Computed values

According to DFT-PBEsol, the (100) surface of AgSn in I4/m (5.3 Å film) has a surface energy γ of 0.65 J/m^2.
At the DFT-HSE06 level, the (100) surface of NbPd2 in I4/mmm (10.0 Å film) (remark: doubtful: it includes the strain energy of another functional's geometry) shows a surface energy γ of 2.58 J/m^2.
According to r2SCAN+D3(BJ), the (100) surface of YSc4AlN6 in C2/m (14.2 Å film) (remark: doubtful: the cell's symmetry or starting geometry may have kept it from a lower structure) has a surface energy γ of 3.24 J/m^2.
At the MACE-MPA-0 (machine-learned potential) level, orthorhombic FeLaSi2 (001) in Cmcm, orthorhombic (6.0 Å film) shows a surface energy γ of 1.35 J/m^2.